Simulation summary

1. oxygen vacancy near the interface between nitrided SiO2 and the polar faces of 4H-SiC, nitrided SiO2/4H-SiC(000-1) interface 2 (C face), 2.3 Å into the a-SiO2, site coordinated by 2 Si: HSE06 (remark: one site in one model; a metastable level; not converged with the cell's size; this method missed its lab check) vertical level above valence band of 4H-SiC (charge +2 to +1) 3.05 eV, relaxation energy after the vertical transition (charge +2 to +1) 1.58 eV, vertical level above valence band of 4H-SiC (charge +1 to +2) 0.06 eV, relaxation energy after the vertical transition (charge +1 to +2) 1.41 eV, mass-weighted displacement ΔQ between the charge states (+2/+1) 2.9 amu^½ Å
2. threefold-coordinated Si atom with one dangling bond and three C neighbours, near the interface between Al2O3 and 4H-SiC(0001), 4H-SiC(0001) Si-face/Al2O3, interface no. 1, 0.9 Å on the semiconductor side: HSE06 (remark: one site in one model; this method failed its lab check) vertical level above valence band of 4H-SiC (charge 0 to -1) 3.33 eV, relaxation energy after the vertical transition (charge 0 to -1) 0.78 eV, vertical level above valence band of 4H-SiC (charge -1 to 0) 1.47 eV, relaxation energy after the vertical transition (charge -1 to 0) 1.07 eV, mass-weighted displacement ΔQ between the charge states (0/-1) 2.4 amu^½ Å